Computed values

Q: What does r2SCAN give for a (110)-oriented surface of BiMnO4 (space group No. 141) (film thickness 5.1 Å)?
A: The electron affinity (EA) is 5.47 eV.

Task: estimate the r2SCAN result for the (111) surface of Ba2MgH6 (space group Fm-3m) (4.6 Å film).
Answer: electron affinity (EA) 0.54 eV

Q: What does HISS+SOC give for a (100)-oriented surface of TiCs2ClBr5 (space group No. 107) (film thickness 11.2 Å)?
A: The electron affinity (EA) is 4.34 eV.

Task: estimate the LDA result for an isolated sheet of AuAgCl4.
Answer: electron affinity (EA) 6.03 eV

Q: What does HSE06 give for a (11-20)-oriented surface of Al4NP3 (space group No. 160) (film thickness 5.5 Å)?
A: The electron affinity (EA) is 4.62 eV.

Task: estimate the HSE06 result for the (11-20) surface of Cd4ZnSSe4 (space group R3m) (4.2 Å film).
Answer: electron affinity (EA) 3.48 eV

Task: estimate the PBEsol result for an isolated sheet of GaHgTeI (remark: doubtful).
Answer: electron affinity (EA) 3.86 eV

Q: What does PBEsol give for a (100)-oriented surface of Ga3In2As2Sb3 (space group No. 44) (film thickness 4.3 Å)?
A: The electron affinity (EA) is 4.13 eV.

Task: estimate the HISS result for a (100)-oriented surface of AlGa4N3P2 (space group No. 5) (film thickness 15.4 Å).
Answer: electron affinity (EA) 4.56 eV

Task: estimate the WC result for a (110)-oriented surface of MnMgF4 (space group No. 15) (film thickness 9.2 Å).
Answer: electron affinity (EA) 2.44 eV

Q: What does HSE06 give for the (11-20) surface of In5N4P (space group R3m) (3.6 Å film)?
A: The electron affinity (EA) is 3.80 eV.

Task: estimate the HSE12 result for the (110) surface of Cu2HgGeS2Se2 (space group Fmm2) (5.6 Å film).
Answer: electron affinity (EA) 4.36 eV

Task: estimate the HSE06+D3 result for a sheet of MgSb2F8 (space group C2/m) (2 layers).
Answer: electron affinity (EA) 1.22 eV

Q: What does PBEsol give for a (11-20)-oriented surface of AlInPSb (space group No. 156) (film thickness 8.5 Å)?
A: The electron affinity (EA) is 3.93 eV.

Q: What does HSE06@PBE give for a (001)-oriented film of ZnMgO2 (slab thickness ca. 12 Å, Miller indices {110} referred to the underlying cubic lattice)?
A: The electron affinity (EA) is 4.33 eV.

Q: What does SCAN+rVV10 give for a (100)-oriented surface of In4ScN5 (space group No. 87) (film thickness 14.6 Å)?
A: The electron affinity (EA) is 4.36 eV.